| formula | space group | system | method | remark | calculated energy gap [eV] | experiment |
|---|---|---|---|---|---|---|
| Sc2Se2Te | Immm | -1% equibiaxial strain in (001) | LDA | doubtful: the gap is so narrow that the bands may be crossed or inverted | 0.11 | - |
| MnFePd2Ni4 | P4/mmm | - | PBEsol | - | 0.00 | - |
| C4H9Cl2F3O3PSeSb | P21/c | - | rVV10 | doubtful: two programs disagree under rVV10 | 2.62 | - |
| GeTiO3 | P4mm | at 4 GPa | AM05 | - | 1.52 | - |
| Sc3HfCo4 | Pmmm | -1.5% equibiaxial strain in (001) | PBEsol | - | 0.00 | - |
| indium(II) selenide | P63mc | - | r²SCAN+D3(BJ) | - | 0.85 | InSe (phase not stated): band gap 1.26 eV |
| SrFe2Se4 | I4/m | +2.4% equibiaxial strain in (001) | HSE06 | - | 0.00 | - |
| ordered K0.5Na0.5CuTe0.5Se0.5 | P-3m1 | shear strain of +5.4% between the [11-20] and [1-100] directions | HSE06 | - | 0.63 | - |
| PdNb2S6 | C2/m | -1.2% equibiaxial strain in (010) | vdW-DF2 | - | 0.00 | - |
| CuInSn2O6 | R3 | -1% uniaxial strain parallel to [11-20] | r²SCAN | - | 0.00 | - |
| Mn3Ge | Pm-3m | +1.5% uniaxial strain parallel to [001] | PBEsol | - | 0.00 | unstrained Mn3Ge (phase not stated): band gap 0 eV (a metal, no gap) |
| Ge7Si4C3 | R3m | under biaxial strain of +2.4% in the (0001) plane, other dimensions fixed | vdW-DF-cx | - | 0.00 | - |